DFT results

[TM] Pt6GaGe (I-42m): density of states within about 0.2 eV of the Fermi level = 0.556 states/eV per atom
[PET-OMat-S (machine-learned potential)] CoPtNiSi₃ (Pmm2), under biaxial strain of -1% in the (100) plane (remark: doubtful: it relaxed to a cell whose proportions differ from the given one's by over 8%): volume = 13.8 Å³/atom
[AM05] MgZn₃STe₃ (Amm2), [100] axis strained by +2%, remaining dimensions unchanged: computed band gap = 0.50 eV
[GGA-PBEsol] Co₈RhIr (P3m1): density = 11.27 g/cm³, mean distance to the nearest neighbour = 2.444 Å, lattice constant a = 2.551 Å, lattice constant c = 20.05 Å, mean distance from the Rh site to its 12 nearest neighbours = 2.563 Å